Computed values

At the PBEsol level, a (11-20) slab of scandium tantalum nitride (ScTaN₂) (P6₃/mmc) (6.1 Å film) shows an ionization energy of 3.5 eV. According to r²SCAN, the V_Sc⁰ defect in scandium iridium nickel boride (ScIr₂NiB) (P4/mmm) (30-atom cell) (remark: doubtful: the average over energy may be far from the value at the Fermi level itself, and can even change the other way) has a density of states within about 0.4 eV of the Fermi level of 0.540 states/eV per atom. At the HSE06 level, the Ca_Pb defect in B1 lead(II) selenide (1 in 16) shows a substitution energy of -3.1 eV. At the PBEsol level, the V_O⁰ defect (site 3 of 4) in scandium copper gallium oxide (ScCu₄Ga₃O₈) (P2/m) (32-atom cell) shows a calculated widest gap near the Fermi level of 1.216 eV and a calculated gap between filled and empty levels of 1.216 eV.